DFT results

When orthorhombic CdMgSTe in Pmm2 (biaxial ε<sub>∥</sub> = -1.5%, (100) plane) is calculated with TM, the strain-induced change in total energy is 2.770 meV per atom and the mean biaxial stress (tension positive) is -0.982 GPa. We ran r²SCAN+D3(BJ) on InGa5P3Sb3 in P3m1 (-3% biaxial strain in the (11-20) plane) and found that its strain-induced change in total energy is 19.51 meV per atom and its mean biaxial stress (tension positive) is -3.961 GPa. We ran PBEsol on trigonal scandium gallium aluminum nitride (ScGa<sub>2</sub>AlN<sub>4</sub>) in P3m1 (biaxial ε<sub>∥</sub> = -3%, (0001) plane) and found that its strain-induced change in total energy is 25.54 meV per atom and its mean biaxial stress (tension positive) is -11.70 GPa. We ran PBEsol on orthorhombic KAlSeTe in I2<sub>1</sub>2<sub>1</sub>2<sub>1</sub> (under uniaxial strain of +3.6% in the [010] direction) and found that its strain-induced change in total energy is 4.584 meV per atom and its stress along the uniaxial loading direction (positive for tension) is 1.288 GPa.